Calculated properties

Within MACE-MPA-0 (machine-learned potential), tetragonal Ba2Bi4MnRu (space group I-4m2) (under biaxial strain of +1.5% in the (001) plane) is found to have a V/N of 32.2 Å³ per atom.
rhombohedral NbW4 (space group R-3m) was studied in GGA-PBEsol, where its density of states within about 0.2 eV of the Fermi energy equals 0.391 states/eV per atom, its direction-averaged ω_p equals 7.218 eV, its ab-plane unscreened plasma frequency equals 7.163 eV, its Drude plasma energy ħω_p along the c axis equals 7.327 eV, its direction-averaged ρλ equals 8.935 10⁻¹⁶ Ω m² and its in-plane ρ_0 × λ (⊥ c) equals 9.232 10⁻¹⁶ Ω m².
Within HSE06@PBE, rhombohedral CdCs2O6Se2 (space group R-3m) is found to have a calculated lowest direct band-gap energy E_dir of 5.737 eV.
monoclinic GaInS3 (space group Cm) was studied in LDA, where its electron effective mass equals 0.17 m0.